With PBE, we obtain for orthorhombic PbI2 (Cmmm, #65) a formation energy of -0.56 eV/atom. Experiment gives PbI2 (trigonal, P-3m1) a formation enthalpy of -175.5 kJ/mol (298 K). Calculations on tetragonal BaZn2Ge2 (I4/mmm, #139) with r2SCAN+rVV10 yield a formation energy of -0.46 eV/atom. With r²SCAN, we obtain for tetragonal Li2ReO3 (P4/mmm, #123) a formation energy of -1.70 eV/atom. Calculations on monoclinic LiCu3SeS (P21, #4) with r²SCAN yield a formation energy of -0.43 eV/atom.